Simulation summary

Calculations on Ba1 Se6 Sr1 Y2 (space group Cm) with MACE-MPA-0+D3(BJ) (machine-learned potential) (remark: doubtful: it relaxed to a cell whose proportions differ from the given one's by over 8%) yield a bulk modulus B0 of 35 GPa.

With PBEsol, we obtain for Al1 C4 Hf2 Nb1 (space group Pmmm) a bulk modulus B0 of 248 GPa.

Calculations on Ba2SrB2O6 (space group R-3m) with LDA yield a bulk modulus B0 of 91 GPa.

With r²SCAN, we obtain for Hf2Sn (space group I4/mmm) a bulk modulus B0 of 121 GPa.

With MACE-MPA-0 (machine-learned potential), we obtain for Cr1 Ta1 W2 (space group Imm2) a bulk modulus B0 of 296 GPa.

With PBEsol, we obtain for Cu1 Sn1 (space group P6/mmm) a bulk modulus B0 of 86 GPa.

With MACE-MPA-0 (machine-learned potential), we obtain for Al1 Ga1 Pt2 Zr2 (space group P-6m2) a bulk modulus B0 of 135 GPa.

With SevenNet-0 (machine-learned potential), we obtain for Hf4AlP (space group I422) a bulk modulus B0 of 128 GPa.